Calculated properties

r2SCAN meta-GGA predicts that K2CuTaSe4 (Fddd) has a shear modulus of 9 GPa and a Young's modulus of 24 GPa. r2SCAN meta-GGA predicts that Sr3Ni2O5 (Immm) has a shear modulus of 76 GPa and a Young's modulus of 189 GPa. r2SCAN meta-GGA gives TmCuIn2 (I4/mmm) a shear modulus of 45 GPa and a Young's modulus of 113 GPa. r²SCAN+U gives BaMn2O4 (P21/m) a shear modulus of 41 GPa and a Young's modulus of 108 GPa. r2SCAN meta-GGA predicts that Sc2SnSb (Cmcm) has a shear modulus of 37 GPa and a Young's modulus of 94 GPa. r2SCAN meta-GGA predicts that Th3P4-type La$_3$Te$_4$ has a shear modulus of 22 GPa and a Young's modulus of 58 GPa. r2SCAN meta-GGA predicts that Hf (P6/mmm) has a shear modulus of 69 GPa and a Young's modulus of 171 GPa. In experiments on Hf (hcp, P63/mmc), the shear modulus is 56 GPa and the Young's modulus is 138 GPa (294 K). r2SCAN meta-GGA predicts that HgPdLa (P$\bar{6}$2m) has a shear modulus of 25 GPa and a Young's modulus of 69 GPa.